First-principles data

trigonal ordered Mg0.25Zn0.75Se0.5Te0.5 (P3m1), +1.6% biaxial strain in the (0001) plane by PBE+rVV10L+U => theoretical band gap 0.9 eV
monoclinic ZrCe3O8 (C2/c), +2.4% biaxial strain in the (010) plane by PBEsol => energy relative to the unstrained cell 15.92 meV/atom, mean in-plane stress, positive in tension 7.920 GPa
tetragonal WTaC2 (P4/mmm) by optB86b-vdW => density of states within about 0.2 eV of the Fermi level 0.406 states/eV per atom, mean Fermi velocity 8.207 10⁵ m/s
monoclinic CoMn4Li7O12 (C2) by PBEsol (remark: not the ground state) => lattice constant a 5.021 Å, lattice constant b 8.422 Å, lattice constant c 9.575 Å, density 4.303 g/cm³, mean distance to the nearest neighbour 1.942 Å, β of the conventional cell 98.24 °
CrNbAs2Cl2 (P2/m) by r2SCAN => theoretical band gap 0.0 eV
MoSTe (P-3m1), +1.6% biaxial strain in the (0001) plane by PBEsol => theoretical band gap 0.0 eV
hexagonal strontium digallide (P6/mmm), on the lattice of CaGa2 by PBEsol => mean distance to the nearest neighbour 2.725 Å, mean distance from the Sr site to its 12 nearest neighbours 3.194 Å
Ta2Si3C5 (I-4m2), +1.6% biaxial strain in the (001) plane, other dimensions held by PBEsol => density of states within about 0.2 eV of the Fermi level 0.424 states/eV per atom, energy relative to the unstrained cell 8.401 meV/atom, mean in-plane stress, positive in tension 6.913 GPa